- amorphous In-Ga-Zn oxide (In:Ga:Zn = 5:1:3), H atom (neighbours In at 1.86 Å (which has 5 O), In at 1.96 Å (4 O); nearest O at 2.52 and 2.77 Å) at an O vacancy holding one H (charge +1; as H on metal; the missing O was bonded to 3 In and 1 Zn; nearest metals In at 2.0 Å, In at 2.2 Å, Zn at 2.2 Å, In at 2.7 Å and In at 3.5 Å): LAK on r2SCAN geometries (remark: such values missed their lab check, which had only other elements; a learned potential made the glass) quadrupole coupling C_Q of ²H 0.067 MHz, field-gradient asymmetry η 0.09
- clean (001) face of TiSi2 in the C54 structure, surface Ti atom (bonded to 2 H and 8 Si; level with the adsorbate-free surface's top heavy atom) beside intact adsorbed H2, coverage 0.64 per nm²: PBEsol ΔSCF on r2SCAN+rVV10 geometries (remark: its lab check passed, but had no case like this; the thin slab distorts; the surface is metastable, as it has a lower form; its calibration, in a metal, may not carry over) core-level Ti 2p3/2 binding energy (from the Fermi level, calibrated to one measured line) 453.71 eV
- (0001) surface of ruthenium with every fcc hollow occupied by one hydrogen atom, N atom (in C10H31N5Ta, which has no bond to the surface; bonded to 2 C and Ta; N-C 1.44 to 1.45 Å, N-Ta 2.02 Å) of reacted Ta(NMe2)5 (turned into C10H31N5Ta (with H from the slab, with no bond to the surface)), coverage 0.99 per nm²: PBEsol ΔSCF on r2SCAN+rVV10 geometries (remark: its lab check passed, but had no case like this; other products may be lower; the hole is probably overscreened in this small cell; a charge-transfer final state, so the main line may lie higher) core-level N 1s binding energy (from the Fermi level, calibrated to one measured line) 399.53 eV
- near-interfacial Si DB (back bonds to 2 O and 1 Si) in the SiO2/Si0.75Ge0.25(110) structure with Si0.75Ge0.25 constrained in-plane to the Si lattice, 1.4 Å into the amorphous SiO2 from interface 1, total charge 0, reaction: Si-H → H in one of that atom's back bonds: r2SCAN + harmonic transition-state theory (remark: one path at one site in one model; the bonds that change differ from those named; a lower spin state wasn't relaxed; only H's modes are counted; no tunnelling; the same calculation in HSE06 missed its lab check) kinetic isotope effect on the forward rate, hydrogen over deuterium (at 125 °C) 1.8, kinetic isotope effect on the forward rate, hydrogen over deuterium (at 400 °C) 1.6, kinetic isotope effect on the reverse rate, hydrogen over deuterium (at 125 °C) 1.5, kinetic isotope effect on the reverse rate, hydrogen over deuterium (at 400 °C) 1.5
- rutile cell of 8 TiO2 formula units with 2 Ti replaced with Sc and 1 O atom removed, lowest arrangement found, (110) film at +2% biaxial strain, space group Cm, the ideal rutile cell's axes a ≤ b: GGA-PBEsol (remark: the same calculation in r2SCAN+rVV10 missed its lab check; functionals disagree on whether it's polar; for one orientation of the dopants; the cell is polar, so this may be a frozen ferroelectric's response; r2SCAN+rVV10 missed a lab check of how strain shifts anatase's soft mode; undoped rutile TiO2 comes out much too soft) soft-mode frequency along a 103 cm-1, soft-mode frequency along b 103 cm-1, soft-mode frequency along c 196 cm-1, soft-mode share of the ionic permittivity along a 0.71, soft-mode share of the ionic permittivity along b 0.78, soft-mode share of the ionic permittivity along c 0.28
- 4H-silicon carbide (space group #186), interstitial oxygen atom paired with a beryllium-for-silicon substitution, 4H polytype, charge -2, Cs symmetry, local vibrational mode: the highest of 5, mainly a stretch of C-O: PBEsol at r2SCAN's lattice harmonic wavenumber 1169 cm-1
- clean W(110), reaction MoOCl4 → MoOCl3* + Cl* at a full inhibitor layer of (dimethylamino)trimethylsilane (bound by SiMe3(NMe2) → SiC5H14N* + ½ H2; 2.0 per nm²), less one molecule per cell,, 1.48 nm² cell: r2SCAN+rVV10 (remark: not checked against measurements) transition-state energy (relative to the separated reactants) -6.81 eV, reaction energy (from the separated reactants to the adsorbed products) -7.30 eV
- Cu monomer on Ta(110) with a quarter of the first-layer atoms replaced by Zn: GGA-PBEsol (remark: the same calculation in r2SCAN+rVV10 missed its lab check on metal adatoms; the added element's arrangement is assumed) adsorption energy from the free atom (negative if bound) -3.837 eV
- SiBr4 on the hydroxylated (-111) facet of monoclinic-phase HfO2 bearing both terminal (2.3 nm⁻²) and bridging (2.3 nm⁻²) OH, coverage 0.76 per nm², intact: r2SCAN+rVV10 (remark: not checked against measurements; partly dissociated, with a bond stretched by over 18%; distant slab atoms move, so it may depend on the cell's size; at best metastable, as a reacted form is lower in r2SCAN+rVV10) adsorption energy (negative if bound) -1.75 eV
- amorphous InGaZnO4 (a-InGaZnO4), O atom (bonded to 3 In at 2.05 to 2.09 Å), defect-free, quenched sample 2: HSE06 on r2SCAN geometries (remark: such values missed their lab check; a learned potential made the glass) quadrupole coupling C_Q of ¹⁷O 5.24 MHz
- anatase TiO2 with 2 La for Ti and 1 O vacancy in 24 formula units, lowest arrangement found, stress-free, space group Pmm2, the ideal anatase cell's axes a ≤ b: PBEsol on r2SCAN+rVV10 geometries (remark: not checked against measurements; the anatase cell is partly reconstructed; its symmetry isn't settled) mean Born effective charge of O along a -3.13 e, mean Born effective charge of O along b -3.04 e, mean Born effective charge of O along c -2.79 e
- anatase TiO2 (space group I41/amd), interstitial C, in the lowest form on its migration path: r2SCAN meta-GGA (remark: not checked against measurements) lowest principal value of the elastic dipole (positive if it expands the crystal) (charge +4, Fermi level at the valence band top) 16.3 eV, middle principal value of the elastic dipole (positive if it expands the crystal) (charge +4, Fermi level at the valence band top) 18.0 eV, highest principal value of the elastic dipole (positive if it expands the crystal) (charge +4, Fermi level at the valence band top) 19.3 eV
- amorphous Ta2O5 surface bearing 4.7 OH groups per nm², reaction [C2H5O]* + HfCl4 → Cl* + [C2H5O]HfCl3 at a full inhibitor layer of ethanol (bound by EtOH + OH* → C2H5O* + H2O; 4.7 per nm²), less one molecule per cell,, 1.27 nm² cell, gas at 10 Pa: transition-state theory on ωB97M-V//r2SCAN+rVV10 (remark: not checked against measurements; an upper limit; one patch of a glass that a learned potential made; the slab has a lower form; with estimated vibrations) log10 of the net rate per site in s⁻¹, ignoring competing reactions (150 °C) 4.2, log10 of the net rate per site in s⁻¹, ignoring competing reactions (250 °C) 4.1, log10 of the net rate per site in s⁻¹, ignoring competing reactions (350 °C) 4.0
- product complex of the gas-phase reaction RuCp2 + SiF(OSiH3)3 → RuCpF + Si(OSiH3)3(cyclo[CHCHCHCHCH]), singlet; second reactant: a molecular model of a fluoride; surface modeled: silica: ωB97X-D3(BJ) Si-C distance (bond that the reaction forms) 1.89 Å, Si-C Mayer bond order (bond that the reaction forms) 0.96
- amorphous Ga2O3 (a-Ga2O3), O atom (bonded to 3 Ga; 3.01 Å from the defect) at an O vacancy holding one H (charge -1; as H on metal; the missing O was bonded to 3 Ga; nearest metals Ga at 1.3 Å, Ga at 1.8 Å, Ga at 2.5 Å, Ga at 3.0 Å and Ga at 3.1 Å): r2SCAN meta-GGA (remark: such values missed their lab check; a learned potential made the glass; metals trap two of the electrons, and in HSE06 such forms are almost never as stable as charge +1) quadrupole coupling C_Q of ¹⁷O 5.65 MHz, field-gradient asymmetry η 0.67
- Al(N(CH3)2)Cl2/RhAl(110) (Al/Rh-terminated): detailed balance with unit sticking on optB88-vdW//rev-vdW-DF2 (remark: the same calculation in rev-vdW-DF2 missed its lab check on binding energies) log10 of the desorption rate constant in s⁻¹ (200 °C) -6.8, log10 of the desorption rate constant in s⁻¹ (300 °C) -2.4, log10 of the desorption rate constant in s⁻¹ (400 °C) 0.6